Calculated properties

With r²SCAN, we obtain for the recoil ejection of O from the surface of fluorinated (-111) facet of m-HfO2 carrying 18.3 F per nm² (T = 0 K, cell area A = 1.31 nm², outward recoil ⊥ surface, O bound to 3 substrate Hf atoms, height −1.84 Å relative to the topmost atom) (remark: on a coarse k-mesh that may miss the band edges) a theoretical VBM–CBM gap of the slab before the recoil kick of 5.45 eV.